Simulation summary

[DFT-HSE06] Pd₂US₄ [#88], (101) facet, S termination above S and US, from the bulk band edges: valence band maximum below the vacuum level = 6.68 eV
[DFT-r2SCAN] SrLaMgTaO₆ [#7], (010) facet, 2 O termination above SrMgTaO, from the bulk band edges: valence band maximum below the vacuum level = 6.69 eV
[DFT-HSE06] BaGa2O4 [Cmc21], (010) surface, ending in Ba over BaO2, from the bulk band edges: valence band maximum below the vacuum level = 5.54 eV
[DFT-HSE06] LiO₃ [#44], (130) facet, O termination above LiO, from the bulk band edges: valence band maximum below the vacuum level = 8.06 eV
[DFT-HSE06] ordered Hf₀.₅Zr₀.₅O₂ [#115], (102) facet, a half layer of O termination above a half layer of O and Zr, from the bulk band edges: valence band maximum below the vacuum level = 8.99 eV
[DFT-r2SCAN] BaAg₂GeS₄ [#121], (100) facet, 2 S termination above BaAg₂Ge, from the bulk band edges: valence band maximum below the vacuum level = 5.13 eV
[DFT-HSE06] Sr₃Al₄O₉ [#2], (001) facet, Al termination above 3 O, from the bulk band edges: valence band maximum below the vacuum level = 6.76 eV
[DFT-r2SCAN] Tl3B3S10 [P-1], (011) surface, ending in Tl over Tl and TlS2, from the bulk band edges: valence band maximum below the vacuum level = 5.12 eV
[DFT-HSE06] BaAg₂Te₂ [#62], (001) facet, Te termination above Ag, from the bulk band edges: valence band maximum below the vacuum level = 5.36 eV
[DFT-r2SCAN] SnF₄ [#141], (101) facet, F termination above F and 2 F, from the bulk band edges: valence band maximum below the vacuum level = 11.01 eV
[DFT-r2SCAN] Lu₂Si₂O₇ [#14], (011) facet, O termination above Lu, O and O, from the bulk band edges: valence band maximum below the vacuum level = 6.72 eV
[DFT-HSE06] Ba₄Ti₃O₁₀ [#139], (100) facet, Ba₄Ti₃O₁₀ termination above Ba₄Ti₃O₁₀, from the bulk band edges: valence band maximum below the vacuum level = 5.29 eV
[DFT-HSE06] cristobalite-type BAsO₄, (112) facet, O termination above 2 O, from the bulk band edges: valence band maximum below the vacuum level = 11.14 eV
[DFT-r2SCAN] beta-BaP₂O₆, (001) facet, O termination above O and P, from the bulk band edges: valence band maximum below the vacuum level = 7.66 eV
[DFT-HSE06] M'-type YTaO₄, (101̄) facet, O termination above O and YTa, from the bulk band edges: valence band maximum below the vacuum level = 8.08 eV
[DFT-r2SCAN] Cs₂TeO₄ [#62], (010) facet, O termination above Cs₂TeO₂, from the bulk band edges: valence band maximum below the vacuum level = 6.74 eV
[r²SCAN+rVV10] Ba₂HfS₄ [#139], (101) facet, a half layer of S termination above Ba, from the bulk band edges: valence band maximum below the vacuum level = 4.90 eV
[DFT-r2SCAN] ordered Hf₀.₈₇₅Ti₀.₁₂₅O₂ [#2], (011̄) facet, 2 O termination above 2 O and HfTiO₂, from the bulk band edges: valence band maximum below the vacuum level = 6.58 eV
[DFT-HSE06] Cd2Si2AsP3 [C2], (11-1) surface, ending in P over Si, from the bulk band edges: valence band maximum below the vacuum level = 5.71 eV
[DFT-HSE06] monoclinic BaBiO3 [C2/m], (20-1) surface, ending in half a plane of Bi over 2 O, from the bulk band edges: valence band maximum below the vacuum level = 3.60 eV
[DFT-r2SCAN] Ba2MgB2S6 [C2/m], (20-1) surface, ending in S over B, from the bulk band edges: valence band maximum below the vacuum level = 6.39 eV
[r²SCAN+rVV10] ordered Mg₀.₅Cd₀.₅Te [#115], (100) facet, CdTe termination above MgTe, from the bulk band edges: valence band maximum below the vacuum level = 5.94 eV
[r²SCAN+rVV10] CaZn₂Sb₂ [#164], (0001) facet, Zn termination above Sb, from the bulk band edges: valence band maximum below the vacuum level = 4.38 eV
[DFT-r2SCAN] HgWO₄ [#15], (001) facet, a half layer of Hg termination above 2 O, from the bulk band edges: valence band maximum below the vacuum level = 7.38 eV